Relaxed structures from a DFT study of Al on C's site in SiC (P63mc); 4H polytype, hexagonal (h) C site, Al relaxed off the site, like an interstitial beside a vacancy

They can include metastable forms, forms that only their symmetry keeps from distorting, and reference structures, such as a clean host or a free molecule. Many lattices were held, and may come from another functional.

A supercell with the defect (1 Al, 35 C and 36 Si atoms, charge +3, net moment 2 μB), relaxed in r2SCAN:
72
Lattice="9.228 0 0 4.614 7.9917 0 0 0 10.0714" pbc="T T T"
Si 9.229 5.349 0.012
Si 7.709 7.981 0.012
Si 10.749 7.982 0.012
C 1.546 2.668 1.921
C 4.615 2.669 1.87
C 7.684 2.669 1.921
C 3.081 5.326 1.87
C 6.149 5.326 1.87
C 9.229 5.336 1.889
C 4.615 7.984 1.921
C 7.698 7.988 1.889
C 10.76 7.988 1.889
Si 9.229 1.776 2.342
Si 3.105 1.764 2.496
Si 6.126 1.764 2.496
Si 4.615 4.44 2.502
Si 7.688 4.47 2.496
Si 10.77 4.47 2.496
Si 6.178 7.087 2.496
Si 9.229 7.104 2.526
Si 12.28 7.086 2.496
C 3.135 1.758 4.382
C 6.096 1.758 4.381
C 4.615 4.44 4.404
C 7.678 4.499 4.382
C 10.78 4.499 4.381
C 6.197 7.063 4.381
C 9.229 7.104 4.419
C 12.261 7.063 4.382
Si 4.616 2.673 5.035
Si 1.772 2.798 4.961
Si 7.459 2.799 4.961
Si 3.085 5.323 5.035
Si 6.145 5.324 5.035
Si 9.229 5.339 5.036
Si 4.615 7.723 4.961
Si 7.7 7.987 5.036
Si 10.758 7.987 5.036
Al 9.229 1.776 5.916
C 9.229 0.016 6.933
C 4.615 2.66 6.92
C 7.705 2.656 6.933
C 10.754 2.656 6.933
C 6.157 5.33 6.92
C 9.229 5.341 6.92
C 12.301 5.33 6.92
C 7.702 7.985 6.92
C 10.756 7.986 6.92
Si 1.618 0.843 7.632
Si 7.612 0.843 7.632
Si 4.615 0.886 7.564
Si 3.098 3.564 7.568
Si 6.133 3.564 7.568
Si 9.229 3.643 7.632
Si 4.615 6.192 7.568
Si 7.694 6.217 7.564
Si 10.765 6.217 7.564
C 4.615 0.887 9.447
C 3.076 3.552 9.449
C 6.154 3.551 9.449
C 4.616 6.217 9.449
C 7.692 6.216 9.447
C 10.766 6.217 9.447
C 1.543 0.886 9.481
C 7.687 0.886 9.481
C 9.229 3.557 9.481
Si 1.548 2.669 10.069
Si 4.615 2.659 10.066
Si 7.683 2.669 10.069
Si 6.157 5.331 10.066
Si 12.301 5.331 10.066
Si 4.615 7.982 10.069

A supercell with the defect (1 Al, 127 C and 128 Si atoms, charge +3, net moment 2 μB), relaxed in r2SCAN:
256
Lattice="12.304 0 0 6.152 10.6556 0 0 0 20.1428" pbc="T T T"
C 6.152 0 1.883
C 1.546 2.669 1.914
C 4.619 2.667 1.873
C 7.684 2.668 1.873
C 10.757 2.669 1.915
C 3.082 5.33 1.873
C 6.151 5.327 1.879
C 9.221 5.331 1.873
C 12.303 5.335 1.879
C 4.614 7.984 1.873
C 7.689 7.984 1.873
C 10.765 7.991 1.884
C 13.842 7.991 1.883
C 6.152 10.645 1.916
C 9.234 10.651 1.879
C 15.374 10.652 1.878
Si 12.304 1.776 2.314
Si 3.11 1.763 2.488
Si 6.152 1.775 2.502
Si 9.195 1.764 2.488
Si 4.618 4.442 2.503
Si 7.686 4.443 2.503
Si 10.76 4.476 2.49
Si 13.848 4.476 2.488
Si 6.152 7.099 2.503
Si 9.23 7.105 2.504
Si 12.304 7.114 2.509
Si 15.379 7.105 2.503
Si 7.718 9.744 2.49
Si 16.891 9.745 2.488
Si 10.775 9.763 2.509
Si 13.835 9.763 2.509
C 3.154 1.761 4.381
C 6.154 1.771 4.402
C 9.152 1.762 4.381
C 4.619 4.443 4.406
C 7.689 4.444 4.406
C 10.741 4.515 4.383
C 13.868 4.516 4.382
C 6.154 7.102 4.406
C 9.234 7.108 4.403
C 12.305 7.11 4.409
C 15.376 7.108 4.403
C 7.741 9.709 4.383
C 16.869 9.709 4.382
C 10.771 9.766 4.409
C 13.84 9.767 4.409
Si 4.659 2.673 5.036
Si 7.646 2.675 5.036
Si 1.791 2.81 4.966
Si 10.511 2.812 4.968
Si 6.153 5.328 5.034
Si 12.303 5.349 5.033
Si 3.106 5.362 5.035
Si 9.201 5.364 5.034
Si 4.601 7.949 5.035
Si 7.707 7.95 5.033
Si 10.768 7.993 5.034
Si 13.84 7.994 5.035
Si 6.152 10.36 4.968
Si 9.246 10.644 5.033
Si 15.363 10.645 5.033
Si 12.305 10.653 5.035
Al 12.305 1.777 5.887
C 12.305 0.014 6.927
C 4.614 2.661 6.921
C 7.69 2.662 6.921
C 10.779 2.658 6.927
C 13.83 2.657 6.928
C 6.152 5.328 6.922
C 9.231 5.33 6.92
C 12.304 5.347 6.919
C 15.377 5.329 6.921
C 7.693 7.993 6.92
C 10.768 7.993 6.92
C 13.841 7.993 6.92
C 16.916 7.993 6.921
C 9.244 10.646 6.919
C 15.366 10.647 6.919
C 12.305 10.654 6.92
Si 1.618 0.841 7.633
Si 10.687 0.842 7.632
Si 4.629 0.885 7.566
Si 7.674 0.886 7.566
Si 3.105 3.569 7.575
Si 6.151 3.556 7.569
Si 9.196 3.57 7.574
Si 12.303 3.645 7.633
Si 4.617 6.212 7.569
Si 7.684 6.212 7.569
Si 10.759 6.231 7.567
Si 13.847 6.231 7.566
Si 6.152 8.843 7.574
Si 9.237 8.866 7.567
Si 12.304 8.879 7.563
Si 15.37 8.867 7.566
C 6.15 8.878 9.45
C 12.302 8.878 9.449
C 1.54 0.884 9.474
C 4.613 0.886 9.451
C 7.688 0.886 9.45
C 10.761 0.885 9.474
C 3.074 3.55 9.451
C 6.15 3.55 9.451
C 9.226 3.551 9.45
C 12.302 3.555 9.475
C 4.612 6.214 9.451
C 7.688 6.214 9.451
C 10.764 6.215 9.451
C 13.84 6.215 9.451
C 9.227 8.878 9.451
C 15.377 8.878 9.45
Si 1.546 2.668 10.098
Si 4.618 2.66 10.086
Si 7.684 2.661 10.086
Si 10.756 2.669 10.098
Si 6.151 5.327 10.085
Si 9.227 5.333 10.086
Si 12.303 5.346 10.099
Si 15.379 5.333 10.086
Si 7.694 7.988 10.086
Si 10.768 7.993 10.085
Si 13.838 7.993 10.085
Si 16.912 7.988 10.086
Si 6.151 10.644 10.098
Si 9.243 10.645 10.099
Si 15.364 10.646 10.098
Si 12.303 10.652 10.084
C 0 -0.001 11.967
C 6.152 0 11.963
C 9.226 -0.001 11.968
C 1.539 2.664 11.967
C 4.613 2.664 11.962
C 7.69 2.664 11.962
C 10.765 2.664 11.967
C 3.075 5.328 11.962
C 6.152 5.328 11.962
C 9.228 5.327 11.962
C 12.304 5.33 11.969
C 4.614 7.992 11.962
C 7.69 7.992 11.962
C 10.766 7.992 11.963
C 13.842 7.992 11.963
C 9.23 10.654 11.969
Si 3.08 1.776 12.6
Si 6.153 1.776 12.597
Si 9.226 1.776 12.6
Si 12.305 1.777 12.6
Si 4.615 4.441 12.596
Si 7.69 4.441 12.596
Si 10.765 4.443 12.6
Si 13.844 4.443 12.601
Si 6.153 7.104 12.596
Si 9.229 7.105 12.597
Si 12.305 7.108 12.6
Si 15.38 7.105 12.597
Si 7.692 9.766 12.6
Si 10.77 9.767 12.6
Si 13.84 9.767 12.6
Si 16.917 9.766 12.6
C 3.078 1.778 14.487
C 6.154 1.778 14.485
C 9.23 1.778 14.487
C 12.306 1.778 14.487
C 4.616 4.441 14.484
C 7.692 4.441 14.484
C 10.768 4.442 14.487
C 13.844 4.442 14.487
C 6.154 7.106 14.484
C 9.23 7.105 14.485
C 12.306 7.106 14.487
C 15.382 7.106 14.485
C 7.692 9.769 14.487
C 10.768 9.769 14.487
C 13.844 9.769 14.487
C 16.92 9.769 14.487
Si 0.001 0 15.107
Si 3.078 0 15.107
Si 6.153 0.001 15.108
Si 9.228 0.001 15.107
Si 1.54 2.665 15.107
Si 4.615 2.665 15.106
Si 7.691 2.666 15.106
Si 10.766 2.665 15.107
Si 3.078 5.329 15.106
Si 6.153 5.329 15.104
Si 9.228 5.329 15.106
Si 12.305 5.33 15.107
Si 4.616 7.992 15.106
Si 7.691 7.992 15.106
Si 10.767 7.993 15.108
Si 13.843 7.993 15.108
C 0 0.001 16.997
C 3.077 0 16.996
C 6.152 0 16.994
C 9.228 0 16.996
C 1.538 2.664 16.997
C 4.614 2.664 16.994
C 7.691 2.664 16.995
C 10.767 2.664 16.997
C 3.076 5.328 16.994
C 6.152 5.328 16.99
C 9.228 5.328 16.995
C 12.304 5.328 16.996
C 4.614 7.992 16.995
C 7.69 7.992 16.995
C 10.766 7.992 16.994
C 13.842 7.992 16.994
Si 1.539 0.886 17.613
Si 4.615 0.887 17.617
Si 7.688 0.887 17.617
Si 10.764 0.886 17.614
Si 3.076 3.552 17.614
Si 6.151 3.553 17.614
Si 9.226 3.552 17.614
Si 12.303 3.554 17.613
Si 4.615 6.214 17.614
Si 7.688 6.214 17.614
Si 10.765 6.217 17.617
Si 13.842 6.217 17.617
Si 6.151 8.878 17.614
Si 9.228 8.878 17.617
Si 12.303 8.879 17.619
Si 15.378 8.878 17.617
C 1.537 0.886 19.521
C 4.613 0.886 19.515
C 7.687 0.887 19.515
C 10.763 0.886 19.522
C 3.076 3.551 19.52
C 6.15 3.552 19.51
C 9.224 3.552 19.52
C 12.302 3.552 19.521
C 4.614 6.213 19.51
C 7.686 6.213 19.51
C 10.763 6.215 19.515
C 13.841 6.215 19.515
C 6.15 8.876 19.521
C 9.226 8.876 19.515
C 12.302 8.878 19.516
C 15.378 8.876 19.515
Si 1.541 2.665 20.104
Si 4.62 2.663 20.124
Si 7.682 2.663 20.124
Si 10.762 2.665 20.105
Si 3.078 5.333 20.124
Si 6.151 5.327 20.127
Si 9.223 5.333 20.124
Si 12.303 5.337 20.124
Si 4.609 7.984 20.124
Si 7.693 7.984 20.124
Si 10.766 7.992 20.13
Si 13.839 7.992 20.13
Si 9.235 10.649 20.124
Si 15.371 10.65 20.124
Si 6.151 10.651 20.105
Si 12.303 10.653 20.13

A supercell with the defect (1 Al, 35 C and 36 Si atoms, charge +3, net moment 2 μB), relaxed in HSE06 with r2SCAN's correction to the forces for the k-mesh:
72
Lattice="9.2062 0 0 4.6031 7.9728 0 0 0 10.0483" pbc="T T T"
Si 9.203 5.333 0.008
Si 7.686 7.96 0.008
Si 10.719 7.96 0.008
C 1.541 2.661 1.917
C 4.603 2.662 1.862
C 7.664 2.661 1.916
C 3.072 5.312 1.862
C 6.133 5.312 1.862
C 9.206 5.322 1.882
C 4.602 7.964 1.916
C 7.678 7.968 1.882
C 10.733 7.968 1.882
Si 9.208 1.773 2.324
Si 3.099 1.76 2.488
Si 6.112 1.76 2.488
Si 4.605 4.431 2.494
Si 7.671 4.462 2.488
Si 10.745 4.462 2.488
Si 6.165 7.071 2.488
Si 9.208 7.088 2.518
Si 12.252 7.071 2.488
C 3.133 1.758 4.369
C 6.086 1.758 4.368
C 4.609 4.435 4.391
C 7.665 4.495 4.369
C 10.759 4.495 4.368
C 6.189 7.052 4.368
C 9.212 7.093 4.406
C 12.235 7.052 4.369
Si 7.436 2.799 4.949
Si 4.606 7.7 4.95
Si 4.606 2.669 5.021
Si 1.776 2.798 4.95
Si 3.079 5.314 5.021
Si 6.132 5.314 5.021
Si 9.209 5.329 5.022
Si 7.684 7.971 5.022
Si 10.734 7.971 5.022
Al 9.212 1.777 5.886
C 9.206 0.014 6.913
C 4.604 2.653 6.901
C 7.685 2.65 6.913
C 10.729 2.65 6.913
C 6.142 5.317 6.901
C 9.207 5.327 6.901
C 12.271 5.317 6.901
C 7.683 7.966 6.901
C 10.73 7.967 6.901
Si 4.601 0.881 7.543
Si 3.087 3.552 7.548
Si 6.115 3.553 7.548
Si 4.601 6.175 7.548
Si 7.672 6.2 7.543
Si 10.736 6.2 7.543
Si 1.609 0.839 7.611
Si 7.593 0.839 7.611
Si 9.204 3.629 7.611
C 4.596 0.88 9.421
C 3.061 3.538 9.424
C 6.131 3.537 9.424
C 4.597 6.196 9.425
C 7.666 6.196 9.421
C 10.733 6.196 9.421
C 1.531 0.878 9.457
C 7.661 0.879 9.457
C 9.2 3.542 9.457
Si 1.54 2.66 10.043
Si 4.6 2.651 10.04
Si 7.659 2.661 10.043
Si 6.138 5.315 10.039
Si 12.267 5.315 10.04
Si 4.599 7.96 10.043

A supercell with the defect (1 Al, 35 C and 36 Si atoms, charge +3, net moment 2 μB), relaxed in PBEsol with r2SCAN's correction to the forces for the k-mesh:
72
Lattice="9.2371 0 0 4.6185 7.9995 0 0 0 10.0796" pbc="T T T"
Si 7.693 2.67 0.012
Si 9.234 5.351 0.005
Si 4.619 7.993 0.013
Si 7.712 7.986 0.005
Si 10.756 7.987 0.014
C 0.015 0.008 1.933
C 6.16 0 1.891
C 1.58 2.688 1.89
C 4.636 2.676 1.861
C 7.716 2.673 1.934
C 3.096 5.341 1.862
C 6.164 5.334 1.873
C 9.243 5.346 1.883
C 7.712 7.996 1.883
Si 9.289 1.806 2.415
Si 3.127 1.772 2.475
Si 6.155 1.775 2.493
Si 4.629 4.45 2.496
Si 7.706 4.476 2.498
Si 10.795 4.487 2.474
Si 6.189 7.101 2.497
Si 9.248 7.117 2.523
Si 12.311 7.108 2.493
C 3.139 1.76 4.367
C 6.113 1.766 4.382
C 4.625 4.451 4.4
C 7.695 4.518 4.385
C 10.788 4.51 4.365
C 6.217 7.076 4.383
C 9.249 7.121 4.418
C 12.278 7.079 4.383
Si 1.733 2.781 4.872
Si 6.156 0.002 5.039
Si 4.618 2.682 5.035
Si 7.44 2.834 5.006
Si 3.088 5.326 5.033
Si 6.15 5.332 5.041
Si 9.24 5.352 5.035
Si 4.629 7.696 5.003
Si 7.713 7.996 5.035
Al 9.198 1.758 5.941
C 10.729 2.639 6.874
C 4.608 2.655 6.918
C 6.154 5.331 6.927
C 9.232 5.345 6.918
C 12.302 5.328 6.916
C 7.705 7.988 6.918
C 10.76 7.99 6.924
C 7.686 2.663 6.962
C 13.845 7.992 6.959
Si 3.081 3.555 7.543
Si 1.606 0.829 7.631
Si 4.609 0.879 7.566
Si 6.121 3.564 7.585
Si 9.219 3.642 7.631
Si 4.607 6.184 7.583
Si 7.691 6.217 7.566
Si 10.765 6.217 7.566
Si 7.604 0.834 7.659
C 4.613 0.881 9.449
C 3.068 3.547 9.428
C 7.69 6.216 9.449
C 10.77 6.218 9.449
C 1.537 0.883 9.481
C 7.688 0.882 9.503
C 6.152 3.549 9.463
C 9.233 3.554 9.482
C 4.613 6.218 9.464
Si 1.548 2.67 10.069
Si 4.614 2.66 10.063
Si 6.159 5.333 10.076
Si 12.309 5.331 10.064
